Simulation summary

Ir(acac)2 adsorbed on Al/Ir-terminated IrAl(110), acac: acetylacetonate by rev-vdW-DF2 => maximum C-O bond length within the adsorbate 1.43 Å, maximum Ir-O bond length within the adsorbate 2.34 Å
SiClOC(CH3)(CHC(CH3)(O)) adsorbate on the Co/Si-terminated (100) surface of CoSi by rev-vdW-DF2 => maximum C-O bond length within the adsorbate 1.41 Å, O–Si bond length in the adsorbate 1.66 Å, Si–Cl bond length in the adsorbate 2.15 Å
Ru(CH3C(O)CHC(CH2)O)(acac)(CO)2 adsorbed on Ru(0001), acac: acetylacetonate by rev-vdW-DF2 => maximum C-O bond length within the adsorbate 1.34 Å, C–H bond length in the adsorbate 1.14 Å, maximum Ru-C bond length within the adsorbate 2.06 Å
Ni(acac) adsorbed on Si-terminated NiSi2(111), acac: acetylacetonate by rev-vdW-DF2 => maximum C-O bond length within the adsorbate 1.44 Å
Ir(CH3C(O)CHC(CH2)O)(acac)2 adsorbed on Si-terminated IrSi(011) (axes b < a < c), acac: acetylacetonate by rev-vdW-DF2 => maximum C-O bond length within the adsorbate 1.46 Å
Ta(NH3)Cp(CO)2 adsorbed on N-terminated ε-TaN(10-11) by rev-vdW-DF2 (remark: a bond is so stretched that an adsorbate may be little more than its pieces; a pose with a barely broken bond is lower; some starts fell apart, so it may be short-lived) => maximum C-O bond length within the adsorbate 1.35 Å, Ta–N bond length in the adsorbate 2.32 Å